Simulation summary

We ran r2SCAN on the (114) face of Ta3Tc (#123) and found that its work function Φ is 3.8 eV.
We ran r2SCAN on Ga3NbRhRu3 (#166) (spin-orbit: if heavy) and found that its phonon-limited resistivity at 300 K along the most conductive direction (r2SCAN, with any spin-orbit correction) is 11.71 uOhm cm, its maximum-to-minimum directional resistivity ratio from r2SCAN with any spin-orbit coupling correction is 1.01, its electrical resistivity due to phonon scattering at 77 K in the Ziman approximation, using r2SCAN with any correction for spin-orbit interaction is 1.59 uOhm cm, its phonon-limited TCR at 300 K (r2SCAN, including any SOC correction) is 0.370 % per K, its τ_Drude (300 K, r2SCAN, SOC-corrected where applicable) is 23.7 fs and its ω_p (r2SCAN + SOC correction, if any) is 4.20 eV.
When Cu3HgZn2GaSiTe8 (P-4) (temperature: 300) is calculated with derived from AMSET without the carriers' screening of phonons (r2SCAN's bands fitted to HSE06's, with spin-orbit coupling), and from the phonons' Boltzmann equation (r2SCAN), the dimensionless figure of merit at 600 K, optimized over hole concentration, with the phonon thermal conductivity scaled from 300 K is 0.62.
We ran r2SCAN on IrOsRe6 (#25) and found that its ρ_calc is 21.48 g/cm³, its ΔE vs. competing phases is 16 meV per atom, its E_coh per atom is 7.70 eV atom⁻¹ and its electronic density of states at the Fermi level N(E_F) is 0.70 per eV per atom.
When DyHf3Ir2 (Pmc21) is calculated with r2SCAN, the modulus of rigidity is 42 GPa and the tensile modulus is 115 GPa.
When the (111) face of AuBa2P (#225) is calculated with r2SCAN+rVV10 (remark: may be polar), the specific surface energy is 0.8 J/m².
We ran r2SCAN on KPbSb (#62) and found that its modulus of rigidity is 5 GPa and its tensile modulus is 14 GPa.
When LiZr3TaN6 (Ia-3) is calculated with r2SCAN, the volume per atom is 12 A^3/atom.
When Cd2MgSb4Zn (#7) is calculated with r2SCAN, the bulk modulus K is 47 GPa.
We ran HSE06 on As2Te3 (Pnn2) and found that its computed electronic band gap is 1.0 eV. Experimentally, As2Te3 (C2/m) has a band gap of 1.0 eV (298 K).
When As7In8P (#216) is calculated with G0W0 with spin-orbit coupling, the computed electronic band gap is 0.4 eV.
When the (21-31) face of Ag3Au2Rb (#191) is calculated with r2SCAN, the work function Φ is 3.4 eV.
We ran HSE06 on Ag4HgP12 (#14) (temperature: 300) and found that its HSE06 lattice thermal conductivity κ_lat in the c direction at 300 K from the phonon Boltzmann equation is 0.96 W/mK.
When TmOI (P4/nmm) is calculated with r2SCAN+D4, the ρ_calc is 7.50 g/cm³ and the ΔE vs. competing phases is -110 meV per atom.
When BaHfSe3 (P21/c) is calculated with r2SCAN, the volume per atom is 29 A^3/atom.
When SSe2 (#13) is calculated with r2SCAN, without spin-orbit coupling, at 300 K, the DOS effective mass of electrons m_de is 2.17 m0 and the hole DOS mass is 1.63 m0.
When Cu2DySi2 (#164) is calculated with r2SCAN, the formation energy from the elements is -0.3 eV atom⁻¹.
When GeLa4Se3 (#221) is calculated with r2SCAN+rVV10, the bulk modulus K is 72 GPa.
When NZr (#194) is calculated with PBEsol, the ρ_calc is 7.41 g/cm³, the ΔE vs. competing phases is -100 meV per atom and the electronic density of states at the Fermi level N(E_F) is 0.13 per eV per atom. In the lab, NZr (fcc, Fm-3m) shows a density of 7.35 g/cm³.
We ran r2SCAN on Ra2Sn (#225) and found that its bulk modulus K is 18 GPa.
We ran HSE06 on O8Sr3Ta2 (#15) and found that its computed smallest direct gap is 5.67 eV, its computed band-gap energy (incl. SOC) is 5.66 eV, its ρ_calc is 6.28 g/cm³ and its ΔE vs. competing phases is 48 meV per atom.
We ran r2SCAN on BCuS4Sr (#140) and found that its computed electronic band gap is 0.5 eV.
When Ta3Ge (P42/n) is calculated with r2SCAN, the bulk modulus K is 213 GPa.
When B2Be (#216) is calculated with MPB, on r2SCAN with the gap of HSE06, the minimum pitch between two waveguides at 1550 nm is 949 nm.